When electrons in Ta₂Li₁₆ON₈ in R-3, No. 148 is calculated with HSE06 + SOC, the peak τ-scaled power factor σS²/τ at 300 K is 11 ×10¹⁰ W/(m K² s), the peak τ-scaled power factor σS²/τ at 600 K is 27 ×10¹⁰ W/(m K² s) and the peak τ-scaled power factor σS²/τ at 900 K is 39 ×10¹⁰ W/(m K² s).
When WHfMgO₆ in P4₂nm, No. 102 (at 300 K) is calculated with r²SCAN, the lattice thermal conductivity along the a axis within a single 100 nm grain is 4.4 W m⁻¹ K⁻¹, the phonon thermal conductivity in the b direction inside one 100 nm grain is 4.4 W m⁻¹ K⁻¹ and the c-axis lattice thermal conductivity of a single 100 nm grain is 3.3 W m⁻¹ K⁻¹.
When ZnMgS₂ in Pmn2₁, No. 31 is calculated with r²SCAN, the vibrational frequency with the highest IR intensity is 348 1/cm, the integrated intensity of the strongest infrared absorption band is 264 km/mol, the combined IR intensity of all vibrational modes is 1324 km/mol and the maximum polar-mode LO frequency ωLO is 416 1/cm.
We ran r²SCAN on Fe₂Nd₂O₃Se₂ in I4/mmm, No. 139 and found that its max. phonon frequency is 560 1/cm, its phonon band centre is 224 1/cm, its Debye temperature ΘD based on the mean phonon frequency ⟨ω⟩ is 429 K, its largest gap in the vibrational density of states (VDOS) is 9 1/cm, its vibrational energy at 0 K is 41.6 meV/atom and its specific heat at constant volume at 298 K is 0.328 kJ/(kg K).
When V₅Si₃ (pentavanadium trisilicide) in I4/mcm, No. 140 (at 600 K) is calculated with r²SCAN, the upper cut-off frequency enclosing 50% of the integrated spectral thermal conductivity κ(ω) is 123 1/cm and the upper cut-off frequency enclosing 90% of the integrated spectral thermal conductivity κ(ω) is 275 1/cm.
When ZnBiO₃ in R3, No. 146 is calculated with r²SCAN, the specific heat at constant volume at 298 K is 0.326 kJ/(kg K).
When BaCu2O4 in I41/a is calculated with r²SCAN, the dω/dP of the highest-frequency phonon is 5.5 cm-1/GPa, the Grueneisen coefficient of the highest-lying vibrational mode is 0.89, the min. Grüneisen γ (modes ≥ 50 cm-1) is 0.16 and the K is 110 GPa.
We ran r²SCAN on CsH2AsO4 in Fdd2 and found that its second-order elastic constant C11 is 30.7 GPa, its second-order elastic constant C12 is 26.5 GPa, its second-order elastic constant C13 is 13.3 GPa, its second-order elastic constant C22 is 31.6 GPa, its second-order elastic constant C23 is 13.4 GPa and its second-order elastic constant C33 is 42.9 GPa.
We ran r2SCAN + SOC on holes in L12 PbPt₃ in Pm-3m, No. 221 (remark: The undoped crystal's own electrons and holes change the coefficient by 10 μV/K or more up to 10²¹ per cm³ at 300 K, up to 10²¹ at 600 K and up to 10²¹ at 900 K, and the second set's often at heavier doping and lower temperature too. Those values hang on the overlap, and on giving electrons and holes the same relaxation time. HSE06 gives these bands no gap) and found that its thermopower S with 1e+18 carriers/cm³ at 600 K is 25 μV/K, its thermopower S with 1e+19 carriers/cm³ at 600 K is 25 μV/K, its thermopower S with 1e+20 carriers/cm³ at 600 K is 28 μV/K and its thermopower S with 1e+21 carriers/cm³ at 600 K is 44 μV/K.
We ran r²SCAN on Y₂Se₂S in Cmcm, No. 63 (remark: without LO-TO splitting) and found that its highest phonon wavenumber at q = 0 (without LO–TO splitting) is 321 1/cm.
We ran HSE06 + SOC on electrons in CuAgSr₂O₄ in P4/mmm, No. 123 and found that its thermopower S with 1e+18 carriers/cm³ at 900 K is 38 μV/K, its thermopower S with 1e+19 carriers/cm³ at 900 K is 38 μV/K, its thermopower S with 1e+20 carriers/cm³ at 900 K is 37 μV/K and its thermopower S with 1e+21 carriers/cm³ at 900 K is 14 μV/K.
When Zn2CoTeO6 in C2/c is calculated with r2SCAN+U, the formation energy per atom is -1.49 eV/atom.
We ran r2SCAN + SOC on HfAuGa in P-6m2 (remark: The undoped crystal's own electrons and holes change the coefficient by 10 μV/K or more up to 10²¹ per cm³ at 300 K, up to 10²¹ at 600 K and up to 10²¹ at 900 K, and the second set's often at heavier doping and lower temperature too. Those values, of which some even have their sign reversed, hang on the overlap, and on giving electrons and holes the same relaxation time. HSE06 gives these bands no gap) and found that its thermoelectric power of the undoped crystal at 300 K is -16 μV/K, its thermoelectric power of the undoped crystal at 600 K is -17 μV/K and its thermoelectric power of the undoped crystal at 900 K is -14 μV/K.
We ran r²SCAN on Hg₂AgBS₄ in Pmn2₁, No. 31 and found that its second-order elastic constant C44 is 18.4 GPa, its second-order elastic constant C55 is 21.0 GPa and its second-order elastic constant C66 is 18.7 GPa.
When MnMgBi₂O₆ in R3, No. 146 is calculated with r2SCAN+U, the magnetic moment per atom is 0.00 μB per atom.
When SnCs₂As₂ in Ibam, No. 72 is calculated with r2SCAN + SOC (remark: The undoped crystal's own electrons and holes change the coefficient by 10 μV/K or more up to 10¹⁸ per cm³ at 900 K, and the second set's often at heavier doping and lower temperature too. Those values hang on the gap, and on giving electrons and holes the same relaxation time. r2SCAN usually makes a gap too narrow. HSE06 gives these bands a gap of 1.68 eV), the ni(900 K) is 8.4e+16 cm⁻³.